Calculated properties

ordered Ge0.125Si0.875 (space group P-43m, #215), neutral point defect V_Si (next to 1 Ge and 3 Si), 32 atoms/cell by PBEsol (remark: doubtful: the moment doesn't fit the electron count, so bands are partly filled on this k-mesh) -> theoretical electronic gap between occupied and empty levels 0.000 eV
(11-20) GaAuTe2 surface (space group P3m1, #156), 8.8 Å slab by PET-MAD-S 1.6 (machine-learned potential) -> E_surf 0.10 J m-2
potassium metasilicate (space group Cmcm, #63) by r2SCAN -> average electron effective mass 0.44 mₑ
ordered K0.4Na0.6Cl (space group I4/mmm, #139) by PBEsol -> single-crystal elastic constant C33 49.50 GPa, single-crystal elastic constant C44 8.53 GPa, νH 0.264, polycrystalline longitudinal sound velocity 4.216 km/s, polycrystalline transverse sound velocity 2.388 km/s, ΘD (elastic) 267.8 K
In3GaO6 (space group R32) by PBEsol -> formation energy from the elements -1.72 eV per atom
Al2Cu3Co (space group R-3m, #166) by PBEsol -> theoretical band gap 0.00 eV
AlAgCo (space group P3m1, #156) by EAM (force field) -> volume per atom 14.9 Å^3/atom
(1 1 0) hafnium orthosilicate surface (space group I4_1/amd, #141), 9.4 Å slab by PBE -> EA 3.45 eV
CuPtHf2 (space group P4/mmm, #123) by PBE -> unit-cell edge length a 3.309 angstrom, unit cell dimension c 6.494 angstrom, crystallographic density Dx 14.38 g/cm3, average nearest-neighbor distance 2.838 angstrom, shortest interatomic distance 2.828 angstrom
ordered Mg0.5Cd0.5O (space group Pm, #6) by r2SCAN -> volume per atom 14.0 Å^3/atom
ordered PdSi0.5Ge0.5 (space group P2_1, #4) by PBE -> formation energy from the elements -0.37 eV per atom
Co2MoB4, slab cut parallel to the (001) plane, approximately 12 Å thick by PBEsol -> theoretical band gap 0.00 eV
rock-salt MgSe (space group Fm-3m), (110) surface, 5.8 Å film by HSE06@PBE -> EA 4.18 eV
CsBrF4 (space group C2/m), S substituting for Br (site 2 of 2), 1 in 4 by PET-OMat-S (machine-learned potential) -> energy of substitution -0.76 eV
Hf4N3 (space group R3m, #160) by PBE (remark: doubtful) -> density of states within about 0.4 eV of the Fermi energy 0.423 states/eV per atom
(1 1 0) Sn4Cu surface (space group Ccce, #68), 8.3 Å slab by PBEsol -> electron work function 4.11 eV
ordered Hf0.5Ti0.5SeTe (space group Pm, #6), two-dimensional (2D) nanosheet, 2L by LDA (remark: doubtful) -> electron work function 5.22 eV
Sb2STe2 (space group P3m1, #156), point defect Cl_S (site 2 of 3), 1 of 9 replaced by PBE+D3(BJ) -> energy of substitution -0.22 eV
lanthanum(III) oxide (space group P6/mmm, #191), neutral point defect V_La, O-rich limit, 30-atom supercell by MACE-MPA-0 (machine-learned potential) -> energy of formation 1.25 eV
(1 1 0) Al2RuNbTi surface (space group I4mm, #107), 6.5 Å slab by LDA -> electron work function 4.15 eV
β-indium monoselenide, point defect Cl_Se, 1 of 16 replaced by optB88-vdW (remark: doubtful: it includes the strain energy of another functional's geometry) -> energy of substitution 0.04 eV
Li2TaNbO6 (space group I4mm) by PBEsol -> crystallographic density Dx 5.163 g/cm3, average nearest-neighbor distance 1.937 angstrom, unit-cell edge length a 5.533 angstrom, unit cell dimension c 8.061 angstrom, average distance from Nb to its 5 nearest neighbors 1.945 angstrom, average distance from Ta to its 5 nearest neighbors 1.949 angstrom
AgIn (space group P-6m2) by PBEsol -> density of states within about 0.2 eV of the Fermi energy 0.283 states/eV per atom, ⟨vF⟩ 11.26 10⁵ m/s
NbSiC2 (space group P63mc) by LDA -> unit-cell edge length a 3.168 angstrom, unit cell dimension c 11.02 angstrom
ordered Sn0.5Ge0.5O2 (space group P2/c, #13), neutral point defect V_Sn, 24 atoms/cell by B3LYP -> total spin moment per cell 4 Bohr magnetons, maximum spin magnetic moment on a single atom 0.705 Bohr magnetons
Sb4As3Br3 (space group C2/m), sheet, 2 layers by LDA -> theoretical band gap 0.00 eV
(10-11) Ga3Ge2 surface (space group R-3m, #166), 10.5 Å slab by PBE -> E_surf 0.29 J m-2
sellaite (magnesium fluoride), (1 0 0) facet, 9.4 Å slab by PBE -> average nearest-neighbor distance 1.969 angstrom, height difference between the highest and lowest nuclei in the film 9.038 angstrom, shortest interatomic distance 1.918 angstrom
TiTaRe2 (space group Fm-3m), (110) surface, 8.9 Å film by LDA (remark: doubtful: it includes the strain energy of another functional's geometry) -> E_surf 3.40 J m-2
ordered InP0.5As0.5 (space group P2_13, #198) by PBE -> unit-cell edge length a 7.419 angstrom
ordered WS0.5Se0.5Te (space group P3m1, #156), neutral point defect S_Te (site 1 of 2), 24 atoms/cell by r2SCAN+rVV10 -> mean outward NN displacement Δr around the defect -0.059 angstrom, max. displacement of host atoms 0.063 angstrom
Cs2SnPbCl3Br3 (space group Pm) by PBE -> orientationally averaged effective hole mass (harmonic average) 0.208 mₑ, energy relative to the composition-weighted average of Cs2Pb2Cl3Br3 and Cs2Sn2Cl3Br3 in their Amm2 forms 1.769 meV/atom